Within GGA-PBEsol, Zr substituting for Ti (site 3 of 3) in Pt1 Si4 Ti3 in Pm, #6 (substitution level 1/12) is found to have a DOS within ~0.4 eV of E_F of 0.601 states/eV per atom. Within LDA, a neutral O vacancy (site 2 of 3) in Nb2 O3 Pd1 S3 in Cm, #8 (27-atom host supercell) is found to have a DOS within ~0.4 eV of E_F of 0.159 states/eV per atom. Within WC, MAX-phase niobium gallium carbide is found to have a DOS within ~0.4 eV of E_F of 0.415 states/eV per atom. face-centered cubic metallic lithium was studied in PW91, where its DOS within ~0.4 eV of E_F equals 0.473 states/eV per atom.